DFT results

According to r²SCAN+U, Mg<sub>30</sub>NiMnO<sub>32</sub> (P4/mmm, tetragonal) has a size of the Mn NMR quadrupolar coupling C<sub>Q</sub> of 0.405 MHz and a highest Mn NQR frequency of 0.122 MHz.
According to r²SCAN+rVV10, Ge<sub>8</sub>Se<sub>7</sub>S (P-1, triclinic) has an electron occupation of the 4s subshell per germanium atom of 1.8, a barycentre of the filled part of the Ge 4s band referenced to the valence band edge E<sub>v</sub> of -6.91 eV, an electron occupation of the 4p subshell per germanium atom of 2.0, an electron occupation of the 4p subshell per selenium atom of 4.3, a barycentre of the filled part of the Se 4p band referenced to the valence band edge E<sub>v</sub> of -3.16 eV and an electron occupation of the 3p subshell per sulfur atom of 4.4.
According to HSE06 hybrid DFT, Rb<sub>2</sub>U<sub>3</sub>IrO<sub>12</sub> (R-3m, rhombohedral) has a calculated band gap E<sub>g</sub> of 1.4 eV.
According to r²SCAN+rVV10, monoammine yttrium borohydride (Y(NH<sub>3</sub>)(BH<sub>4</sub>)<sub>3</sub>) (Cmc2<sub>1</sub>, orthorhombic) has a mean Bader atomic volume of nitrogen of 17.0 Å^3, a mean Bader atomic volume of hydrogen of 8.6 Å^3, a mean Bader atomic volume of yttrium of 13.2 Å^3 and a mean Bader atomic volume of boron of 3.7 Å^3.